{"compound": "trigonal BaTaRhO6", "space_group": "No. 149", "system": "(11-20) surface, 10.5 Å thick film", "method": "LDA", "largest atomic spin magnetic moment [μB]": 0.570}
{"compound": "cubic Cr4SnS8", "space_group": "No. 216", "system": "(001) surface, 5.0 Å thick film", "method": "r2SCAN", "ionization energy [eV]": 5.41}
{"compound": "rhombohedral PtTe", "space_group": "No. 166", "system": "W atom occupying a Pt lattice site, substitution level 1/14", "method": "OFR2", "mean density of states in a window of roughly ±0.4 eV centred on E_F [states/eV per atom]": 0.463}
{"compound": "Mo5Ir4Rh", "space_group": "P4/mmm", "system": "(110) surface, 5.8 Å film", "method": "HSE06", "workfunction [eV]": 4.62}
{"compound": "RuAgO4", "space_group": "C2/c", "system": "neutral Ru vacancy, 24-atom cell", "method": "PBEsol+DMFT", "long-time d-shell moment in the paramagnet (maximum over sites) [μB]": 0.171, "highest instantaneous on-site magnetic moment of the d electrons [μB]": 1.668}
{"compound": "CoAu2Zn5", "space_group": "I4/mmm", "system": "(100) surface, 7.9 Å film", "method": "LDA", "remark": "doubtful: it includes the strain energy of another functional's geometry", "surface formation energy [J m⁻²]": 1.86}
{"compound": "monoclinic Rb4K2Fe2O5", "space_group": "No. 8", "system": "neutral vacant O site (site 3 of 3), relative to the pure elements, supercell of 26 atoms", "method": "PBEsol", "remark": "doubtful", "E_form [eV]": 4.73}
{"compound": "Mg2MnIr5B2", "space_group": "P4/mbm", "system": "Pd substituting for Ir (4-fold site), 1 in 20", "method": "r2SCAN", "remark": "not the ground state", "cell parameter a [Å]": 9.421, "unit cell dimension c [Å]": 2.926, "average bond length at the dopant site (4 nearest neighbors) [Å]": 2.277, "volume change per atom [%]": 0.356}